DFT results

rev-vdW-DF2//r2SCAN+rVV10 predicts that BCl3 adsorbed on GaN(0001), with OH on three in four of the top Ga atoms and H2O on the rest (coverage 0.95 per nm², reacted: split into BOHCl2 (with OH from the surface, unbound) and Cl (on Ga), 1 B-Cl bond opened) (remark: not checked against measurements; the slab has an unscreened polarization field; the surface is metastable, as it has a lower form; other products may be lower) has a reactive adsorption energy relative to the gas-phase molecule (negative = exothermic) of -1.75 eV. LAK on r2SCAN geometries predicts that a Ga atom (bonded to 5 O; 3.91 Å from the defect) at an O vacancy (charge +2; the missing O was bonded to 1 Ga and 2 Zn; nearest metals Ga at 2.3 Å, Zn at 2.9 Å, Ga at 2.9 Å, Zn at 2.9 Å and Ga at 3.3 Å) in amorphous Ga-Zn-O with Ga:Zn = 5:1 (remark: such values missed their lab check; a learned potential made the glass) has a ⁷¹Ga quadrupolar coupling constant C_Q of 16.9 MHz. harmonic transition-state theory on optB88-vdW//rev-vdW-DF2 gives the reaction Rh(Me-amd)(CO)2* → Rh(CO)2* + Me-amd* on Al/Rh-terminated RhAl(110) (Me-amd: N,N'-dimethylacetamidinate) (remark: the same calculation in rev-vdW-DF2 missed its lab check on barriers) a base-10 logarithm of the forward reaction rate constant in s⁻¹ at 200 °C of 12.6, a base-10 logarithm of the forward reaction rate constant in s⁻¹ at 300 °C of 12.7, a base-10 logarithm of the forward reaction rate constant in s⁻¹ at 400 °C of 12.7, a log10 of the reverse rate coefficient in s⁻¹ per surface site at 300 °C, for unit coverages of the reacting species of 5.8 and a log10 of the reactive sticking probability at 300 °C of 0.0. transition-state theory with Eckart tunneling on ωB97M-V//ωB97X-D3(BJ) predicts that the vapor-phase conversion of Pt(CH3)2(CO)2 into PtH(CH3)2(NH2)(CO)2 via NH3 oxidative addition (remark: this method missed its lab check on rates; may be far slower at low pressure) has a common logarithm of the limiting high-pressure reaction probability per collision at 100 °C of -43.2, a common logarithm of the limiting high-pressure reaction probability per collision at 200 °C of -35.1, a common logarithm of the limiting high-pressure reaction probability per collision at 300 °C of -29.7 and a common logarithm of the limiting high-pressure reaction probability per collision at 400 °C of -25.9. ωB97M-V//r2SCAN+rVV10 predicts that Br2 on H-terminated Si0.5Ge0.5(100)-(2×1), with one H per dimer atom (coverage 0.82 per nm², reacted: split into Br (on Ge) and Br (on Si), 1 Br-Br bond opened) (remark: not checked against measurements; one random arrangement of the alloy; other products may be lower) has a reactive adsorption energy relative to the gas-phase molecule (negative = exothermic) of -2.79 eV. DLPNO-CCSD(T)/CBS//B3LYP-D4 plus ωB97M-V/SMD solvation gives the cleavage of the Si-N bond in Si(NHSiH3)2F-NHSiH3 (a Si3N4 model cluster) by aqueous F⁻ (3 further explicit waters, etchant at 1 mol/L, associative path) (remark: this method missed its lab check) a Gibbs free energy of the reactant complex relative to the separated reactants at 25 °C of 27.4 kJ mol⁻¹, a ΔG at 25 °C from the separated reactants to the first transition state (Si–O bond formation with hydrogen transfer) of 72.9 kJ mol⁻¹, a free energy of intermediate 1 (adduct) at 25 °C with respect to the separated reactants of 47.3 kJ mol⁻¹, a TS2 free energy vs. free reactants (2 H transfers, 25 °C) of 84.3 kJ mol⁻¹, a second-intermediate free energy referenced to the free reactants (adduct, 25 °C) of 38.0 kJ mol⁻¹ and a free-energy change at 25 °C on going from the isolated reactants to the third transition state (formation of the Si-F bond) of 89.1 kJ mol⁻¹. PBEsol predicts that polar orthorhombic (Pca21) Hf0.5Zr0.5O2 (clamped to the polar phase's (111) plane at -3% biaxial strain, in its own lowest orientation, one quasi-random Hf16Zr16O64 cell) (remark: not checked against measurements) has a ΔE relative to the polar Pca2_1 film of -0.7 meV per formula unit. PBE0-D3(BJ)//ωB97X-D3(BJ) gives the gas-phase dissociative ionization e⁻ + Si(SiMe3)Cl3 → Si(SiMe3)Cl2 + Cl⁺ + 2 e⁻ (remark: not checked against measurements) a 0 K thermochemical limit for the reaction of 17.49 eV. rev-vdW-DF2 predicts that AlH3I on the Al-terminated (110) surface of Al3Ta has a shortest bond between an Al atom of the adsorbate and an Al atom of the surface of 2.68 Å, a minimum bond length from adsorbed-species aluminum to surface tantalum of 2.72 Å, a minimum bond length from adsorbed-species hydrogen to surface aluminum of 1.73 Å, a minimum bond length from adsorbed-species iodine to surface aluminum of 2.88 Å, a longest Al-H bond length in the adsorbate of 1.89 Å and an Al-I bond length of the adsorbed species of 2.72 Å. HSE06 predicts that missing O atom with 2 H atoms added, near the boundary of amorphous HfO2 on amorphous InGaZn4O7 (1.8 Å into the amorphous HfO2 from interface 1) (remark: one site in one model; the defect moves or rebonds away from this site; a lower structure may be missing; the passivant doesn't stay bonded at the defect; not checked against measurements) has an energy of reaction for passivation, atoms referenced to H2 molecules, Fermi energy at midgap of a-InGaZn4O7 (negative = exothermic) of -3.06 eV. optB88-vdW//rev-vdW-DF2 gives C2H2* dissociation to 2 CH* on Ir(111) pre-covered with 16.5 Si atoms/nm² (1.03 nm² cell) (remark: not checked against measurements; the surface itself rearranges; the layer rearranges into a lower form than its reference; the layer has a lower arrangement that the search missed; the layer is metastable) a ΔrE for separately adsorbed species of -1.86 eV. ωB97M(2)//PBE0-D3(BJ) gives the gas-phase reaction Cu(OMe) → Cu + OMe (remark: not checked against measurements) a bond dissociation enthalpy at 298 K of 253.0 kJ mol⁻¹. r2SCAN+rVV10 gives a surface Hf atom (bonded to 6 O; 1.9 Å below the surface's top heavy atom; one of 6 alike) of hydroxylated monoclinic HfO2(-111), with 2.3 terminal OH and 2.3 bridging OH per nm² a min. Hf-O bond distance of 1.98 Å and a maximum Hf–O bond length of 2.24 Å. a collision-limit estimate on CCSD(T)//PBE0-D3(BJ) gives the gas-phase reaction ScCl2 → ScCl + Cl (remark: not checked against measurements; a ground state's spin is unsure) a log10 of an upper bound on the high-pressure rate constant in s⁻¹ at 200 °C of -38.3, a log10 of an upper bound on the high-pressure rate constant in s⁻¹ at 300 °C of -28.9 and a log10 of an upper bound on the high-pressure rate constant in s⁻¹ at 400 °C of -22.4. r2SCAN+rVV10//rev-vdW-DF2 gives cleavage of H from the cyclic adsorbate cyclo[C(C(C)(CH2))CCHC(CH2)CHCH]*, leaving cyclo[C(C(C)(CH2))CCC(CH2)CHCH]* and H*, on Ru(10-15) (remark: the same calculation in rev-vdW-DF2 missed its lab check) a reaction barrier measured from the adsorbed reactant of 0.44 eV. harmonic transition-state theory on r2SCAN+rVV10//rev-vdW-DF2 gives CH3CH2CHCH2(ads) → CH3CH2CHCH(ads) + H(ads) on Si-terminated PtSi(011) (axes b < a < c) (remark: the same calculation in rev-vdW-DF2 missed its lab check on barriers) a base-10 logarithm of the forward reaction rate constant in s⁻¹ at 200 °C of -3.6, a base-10 logarithm of the forward reaction rate constant in s⁻¹ at 300 °C of -0.6, a base-10 logarithm of the forward reaction rate constant in s⁻¹ at 400 °C of 1.4, a log10 of the reverse rate coefficient in s⁻¹ per surface site at 300 °C, for unit coverages of the reacting species of -0.3 and a log10 of the reactive sticking probability at 300 °C of -0.5. LC-ωPBE-D3(BJ)/SMD//B3LYP-D4 with no outer waters gives the reaction [Ti(OH)4(H2O)2] + C6H6O3 ⇌ [Ti(C6H5O3)(OH)3(H2O)] + 2 H2O in aqueous solution (ligand, in any protonation state: maltolate) (remark: not checked against measurements, and ωB97M-V/SMD's mean absolute error on binding constants is 8.1 log units) a log10 equilibrium constant (25 °C) of 10.3. B3LYP-D4/C-PCM gives the intermediate in the aqueous cleavage of the Ge-O bond of Ge(OH)3-OSiH3 (a cluster model of SiGe's oxide) by H2PO4⁻ (3 further explicit waters, etchant at 1 mol/L, associative path; at this point: adduct) a germanium–oxygen separation along the bond to the leaving group of 1.874 Å. rev-vdW-DF2 predicts that SiF-covered Si-terminated TaSi2(10-12) (1.53 nm² cell) (remark: the surface itself rearranges; at best metastable in rev-vdW-DF2) has a work function of the adsorbate-covered surface at 12.4 per nm² of 6.42 eV and a q_Bader per adsorbate (average, 12.4 nm⁻²) of -0.09 e. HSE06 gives an O vacancy with added F near the interface of amorphous Al2O3 on amorphous InGaZnO4 (0.2 Å into the amorphous InGaZnO4 from interface 1) (remark: one site in one model; shallow levels aren't counted) a stable charge state across the a-InGaZnO4 band gap of 1 e. r2SCAN on HSE06 geometries predicts that the V_O defect in α-quartz silicon(IV) oxide (charge +1, spin 1/2, about C1 symmetry, nucleus: Si with 4 O at 1.58 to 1.82 Å, part of the defect, 4.45 Å from the atom with the most spin) (remark: this charge is never the stable one; the isotropic part lacks core polarization) has a ²⁹Si a_iso of -0.01 MHz and an anisotropic HF interaction constant b for ²⁹Si (defined by A∥ = a + 2b) of -0.29 MHz. ωB97M-V//PBE0-D3(BJ) gives gaseous ReCl3 (remark: a ground state's spin is unsure) a ground-state spin multiplicity of 5. PBEsol on HSE06 geometries predicts that the C_O defect in wurtzite zinc monoxide [No. 186] (charge -1, spin 1/2, about C1 symmetry, nucleus: Zn with 1 C at 1.97 Å and 3 O at 2.00 to 2.04 Å, 1.97 Å from the atom with the most spin) has a ⁶⁷Zn quadrupolar coupling constant CQ of -13.2 MHz and a site spin magnetisation (Voronoi-cell integration) of 0.057 electrons. B3LYP-D4/C-PCM predicts that the fourth transition state in the aqueous cleavage of the Si-N bond of Si(NH2)2(OH)-N(SiH3)2 (a cluster model of silicon nitride) by HF with H3O⁺ (3 further explicit waters, etchant at 1 mol/L, its parts already together, associative path; at this point: H transfer) has a silicon–nitrogen separation along the bond to the leaving group of 1.809 Å and an imaginary frequency (absolute value) of 377 cm⁻¹. r2SCAN-D4//ωB97X-D3(BJ) gives the gas-phase dissociative electron attachment e⁻ + Si(OMe) → Si + OCH3⁻ (remark: not checked against measurements) a 0 K thermochemical limit for the reaction of 2.98 eV. r2SCAN+rVV10//rev-vdW-DF2 predicts that the dissociation of adsorbed Ti(NH3)F2 into adsorbed Ti(NH2)F2 and H on the N/Ti-terminated TiN(100) surface (remark: the same calculation in rev-vdW-DF2 missed its lab check; the barrier may be too low, as DFT didn't follow the whole path) has a reaction barrier measured from the adsorbed reactant of 0.69 eV. r2SCAN gives cleavage along the (110) plane of platinum dialuminide (PtAl2) [No. 225] (fluorite-type structure, cut between atomic planes 2.09 Å apart, with Pt and Al outermost on both sides) an unrelaxed E_sep (opening δ = 0.15 Å) of 0.092 J/m^2, an unrelaxed E_sep (opening δ = 0.3 Å) of 0.310 J/m^2, an unrelaxed E_sep (opening δ = 0.45 Å) of 0.595 J/m^2, an unrelaxed E_sep (opening δ = 0.6 Å) of 0.904 J/m^2, an unrelaxed E_sep (opening δ = 0.8 Å) of 1.314 J/m^2 and an unrelaxed E_sep (opening δ = 1.05 Å) of 1.763 J/m^2. B3LYP-D4/C-PCM predicts that the transition state in the aqueous cleavage of the Si-Si bond of SiH3-SiH3 (a cluster model of silicon) by water (helped by HF) (3 further explicit waters, etchant at 1 mol/L, direct path with no adduct; at this point: Si-O forms, Si-Si breaks and 5 H transfers) has an interatomic distance r(Si-Si) for the bond to the departing group of 3.339 Å, an imaginary frequency (absolute value) of 434 cm⁻¹, a d(Si–O) of the forming bond of 1.710 Å and an angle between the incoming and leaving groups at the reaction center of 168 °. ωB97M-V//ωB97X-D3(BJ) gives the unimolecular decomposition of the free CF2ClBr cation to Cl + CF2Br⁺ (remark: not checked against measurements) a ΔE of dissociation at 0 K of 0.77 eV. rev-vdW-DF2 predicts that the band of the bend of OH bonded to Ga (mixed with the bend of OH bonded to two Ga; the 4th highest in wavenumber of 4 such; 2 modes per cell) on hydroxylated β-Ga2O3(010) bearing 5.8 terminal OH and 5.8 μ-OH per nm² (1.4 nm² cell) (remark: not checked against measurements) has a surface-normal component of the infrared intensity per cell of 12 km/mol. r2SCAN+rVV10 predicts that polar o-ZrO2 with 3.12% of the cations replaced by Be and 1.56% of the O sites left vacant as compensation ((001) film at -2% biaxial strain, one quasi-random Zr31BeO63 cell, single domain, axis 1 the long one and 3 along the polarization as counted from fluorite) (remark: not checked against measurements; functionals disagree widely) has a piezoelectric coefficient e33 of -1.95 C/m². rev-vdW-DF2//r2SCAN+rVV10 predicts that the reaction HCl(g) → Cl(surface) + 1/2 H2(g) on Cl-covered Al(111) at a coverage of 1.2 Cl atoms/nm², starting from the clean surface (0.83 nm² cell) (remark: r2SCAN+rVV10 missed its lab check) has a mean reaction energy between zero coverage and this coverage of -1.28 eV.